First-principles data

Formula  Symmetry  System  Theory  VBM depth below vacuum [eV]
Ga2V2O7 (gallium vanadium oxide)  C2/c  (10-1) face, outermost layer 2 O, subsurface V (out of GaV), Ga (out of GaV) and O, from the bulk band edges  HSE06  7.3
MgHfN2  R-3m  (10-14) surface, ending in MgHfN2 over MgHfN2, from the bulk band edges  r2SCAN  4.3